DFT results

formula  case  theory  remark  result
Al on Ga's site with added F near the interface of amorphous SiO2 on amorphous InGaZnO4 (model 2)  2.3 Å into the amorphous InGaZnO4 from interface 1  hybrid DFT (HSE06)  one site in one model; the passivant doesn't stay bonded at the defect  net spin moment (charge state 0) 1 μB; largest Hirshfeld spin of one atom, on O (charge state 0) 0.83 μB
regular carbon-carbon bond close to the polar-face 4H-SiC/SiO2 interface in model 4  1.1 Å into the 4H-SiC from interface 1, the Si face, (0001), of 4H-SiC against SiO2, at a site bonded to 1 C + 3 Si  hybrid DFT (HSE06)  one site in one model; the defect moves or rebonds away from this site  net spin moment (charge state +2) 0.00 μB; shortest distance across the vacancy, C-C (charge state +2) 1.53 Å
B_Si–H complex near the Si(001)/SiO2 interface  in the silicon, 3.7 Å away from interface 1  hybrid DFT (HSE06)  one site in one model; the passivant doesn't stay bonded at the defect  net spin moment (charge state -2) 0.00 μB